formula	symmetry	case	method	result
Ni<sub>4</sub>Sn<sub>2</sub>YZn	R-3m, rhombohedral	119Sn Mössbauer spectrum	r²SCAN	Sn Mössbauer isomer shift with respect to CaSnO<sub>3</sub> or SnO<sub>2</sub> 1.49 mm/s; Sn quadrupole splitting -0.82 mm/s; V<sub>zz</sub>(Sn) 9.87 ×10²¹ V/m²; Sn quadrupolar asymmetry parameter η<sub>Q</sub> 0.00
K2PbSnSb2	P3m1	119Sn Mössbauer spectrum	r²SCAN+rVV10	Sn Mössbauer isomer shift with respect to CaSnO<sub>3</sub> or SnO<sub>2</sub> 3.02 mm/s; Sn quadrupole splitting 0.18 mm/s; V<sub>zz</sub>(Sn) -2.17 ×10²¹ V/m²; Sn quadrupolar asymmetry parameter η<sub>Q</sub> 0.00
Au4GaSn	Cmc21	119Sn Mössbauer spectrum	r²SCAN	Sn Mössbauer isomer shift with respect to CaSnO<sub>3</sub> or SnO<sub>2</sub> 2.56 mm/s; Sn quadrupole splitting 0.62 mm/s; V<sub>zz</sub>(Sn) -7.40 ×10²¹ V/m²; Sn quadrupolar asymmetry parameter η<sub>Q</sub> 0.31
Ag<sub>4</sub>In<sub>3</sub>SnSr<sub>2</sub>	P-4m2, tetragonal	119Sn Mössbauer spectrum	r²SCAN	Sn Mössbauer isomer shift with respect to CaSnO<sub>3</sub> or SnO<sub>2</sub> 2.11 mm/s; Sn quadrupole splitting 0.90 mm/s; V<sub>zz</sub>(Sn) -10.8 ×10²¹ V/m²; Sn quadrupolar asymmetry parameter η<sub>Q</sub> 0.00
Na3CeSn2S6	C2/m	119Sn Mössbauer spectrum	r²SCAN	Sn Mössbauer isomer shift with respect to CaSnO<sub>3</sub> or SnO<sub>2</sub> 3.16 mm/s; Sn quadrupole splitting -0.05 mm/s; V<sub>zz</sub>(Sn) 0.61 ×10²¹ V/m²; Sn quadrupolar asymmetry parameter η<sub>Q</sub> 0.11
Au<sub>8</sub>Ca<sub>2</sub>Sn	C2/m, monoclinic	119Sn Mössbauer spectrum	r²SCAN	Sn Mössbauer isomer shift with respect to CaSnO<sub>3</sub> or SnO<sub>2</sub> 2.12 mm/s; Sn quadrupole splitting 1.25 mm/s; V<sub>zz</sub>(Sn) -14.8 ×10²¹ V/m²; Sn quadrupolar asymmetry parameter η<sub>Q</sub> 0.35
Ga<sub>5</sub>Mg<sub>5</sub>Sn	P-6m2, hexagonal	119Sn Mössbauer spectrum	r²SCAN	Sn Mössbauer isomer shift with respect to CaSnO<sub>3</sub> or SnO<sub>2</sub> 2.28 mm/s; Sn quadrupole splitting -0.16 mm/s; V<sub>zz</sub>(Sn) 1.95 ×10²¹ V/m²; Sn quadrupolar asymmetry parameter η<sub>Q</sub> 0.00
K2ZnSnO4	I-4	119Sn Mössbauer spectrum	r²SCAN	Sn Mössbauer isomer shift with respect to CaSnO<sub>3</sub> or SnO<sub>2</sub> 0.61 mm/s; Sn quadrupole splitting -0.50 mm/s; V<sub>zz</sub>(Sn) 6.02 ×10²¹ V/m²; Sn quadrupolar asymmetry parameter η<sub>Q</sub> 0.00
MgPSn	C2/m, monoclinic	119Sn Mössbauer spectrum	r²SCAN+rVV10	Sn Mössbauer isomer shift with respect to CaSnO<sub>3</sub> or SnO<sub>2</sub> 1.87 mm/s; Sn quadrupole splitting -0.65 mm/s; V<sub>zz</sub>(Sn) 7.80 ×10²¹ V/m²; Sn quadrupolar asymmetry parameter η<sub>Q</sub> 0.13
Ti5GaSn2	I4/mcm	119Sn Mössbauer spectrum	r²SCAN	Sn Mössbauer isomer shift with respect to CaSnO<sub>3</sub> or SnO<sub>2</sub> 1.66 mm/s; Sn quadrupole splitting -0.82 mm/s; V<sub>zz</sub>(Sn) 9.48 ×10²¹ V/m²; Sn quadrupolar asymmetry parameter η<sub>Q</sub> 0.54
Pd<sub>4</sub>Se<sub>8</sub>Sn	F-43m, cubic	119Sn Mössbauer spectrum	r²SCAN	Sn Mössbauer isomer shift with respect to CaSnO<sub>3</sub> or SnO<sub>2</sub> 2.47 mm/s; Sn quadrupole splitting 0.00 mm/s
Ge<sub>2</sub>Rh<sub>9</sub>Sn<sub>3</sub>Y<sub>3</sub>	P-62m, hexagonal	119Sn Mössbauer spectrum	r²SCAN	Sn Mössbauer isomer shift with respect to CaSnO<sub>3</sub> or SnO<sub>2</sub> 1.43 mm/s; Sn quadrupole splitting -0.24 mm/s; V<sub>zz</sub>(Sn) 2.82 ×10²¹ V/m²; Sn quadrupolar asymmetry parameter η<sub>Q</sub> 0.35
S<sub>7</sub>Sn<sub>2</sub>Sr<sub>3</sub>	Pbam, orthorhombic	119Sn Mössbauer spectrum	r²SCAN	Sn Mössbauer isomer shift with respect to CaSnO<sub>3</sub> or SnO<sub>2</sub> 1.29 mm/s; Sn quadrupole splitting 0.64 mm/s; V<sub>zz</sub>(Sn) -7.02 ×10²¹ V/m²; Sn quadrupolar asymmetry parameter η<sub>Q</sub> 0.79
Sr2AlSnSe5	Cmc21	119Sn Mössbauer spectrum	r²SCAN+rVV10	Sn Mössbauer isomer shift with respect to CaSnO<sub>3</sub> or SnO<sub>2</sub> 2.79 mm/s; Sn quadrupole splitting 0.37 mm/s; V<sub>zz</sub>(Sn) -4.28 ×10²¹ V/m²; Sn quadrupolar asymmetry parameter η<sub>Q</sub> 0.43
SnBrCl	Pnma	119Sn Mössbauer spectrum	r²SCAN+rVV10	Sn Mössbauer isomer shift with respect to CaSnO<sub>3</sub> or SnO<sub>2</sub> 4.02 mm/s; Sn quadrupole splitting 0.61 mm/s; V<sub>zz</sub>(Sn) -6.95 ×10²¹ V/m²; Sn quadrupolar asymmetry parameter η<sub>Q</sub> 0.56
Li2AgSn2	I41/amd	119Sn Mössbauer spectrum	r²SCAN	Sn Mössbauer isomer shift with respect to CaSnO<sub>3</sub> or SnO<sub>2</sub> 2.01 mm/s; Sn quadrupole splitting -0.77 mm/s; V<sub>zz</sub>(Sn) 8.66 ×10²¹ V/m²; Sn quadrupolar asymmetry parameter η<sub>Q</sub> 0.65